amorphous indium gallium oxide with an atomic In:Ga ratio of 1:1, Ga atom (bonded to 4 O at 1.80 to 1.90 Å), defect-free quenched configuration #4 by r2SCAN with semicore states (remark: such values missed their lab check; a learned potential made the glass) -> gallium-71 quadrupolar coupling C_Q 23.9 MHz
amorphous InGaZnO4 quenched at 270 K/ps, Ga atom (bonded to 4 O at 1.83 to 1.92 Å), defect-free quenched configuration #1 by LAK on r2SCAN geometries (remark: such values missed their lab check; a learned potential made the glass) -> gallium-71 quadrupolar coupling C_Q 10.6 MHz
Ga2O3 (amorphous), Ga atom (bonded to 4 O; 3.77 Å from the defect) at an O vacancy holding one H (charge -1; as H on metal; the missing O was bonded to 3 Ga; nearest metals Ga at 1.1 Å, Ga at 1.6 Å, Ga at 2.5 Å, Ga at 3.1 Å and Ga at 3.4 Å) by HSE06 on r2SCAN geometries (remark: such values missed their lab check; a learned potential made the glass; metals trap two of the electrons, and in HSE06 such forms are almost never as stable as charge +1) -> gallium-71 quadrupolar coupling C_Q -17.5 MHz
amorphous In-Ga-Zn oxide (In:Ga:Zn = 5:1:3), Ga atom (bonded to 4 O; 2.61 Å from the defect) at an O vacancy holding two H (charge 0; as two H on metals; the missing O was bonded to 3 In and 1 Ga; nearest metals Ga at 1.9 Å, In at 2.3 Å, In at 2.3 Å, In at 2.4 Å and In at 3.5 Å) by HSE06 on r2SCAN geometries (remark: such values missed their lab check; a learned potential made the glass) -> gallium-71 quadrupolar coupling C_Q 15.8 MHz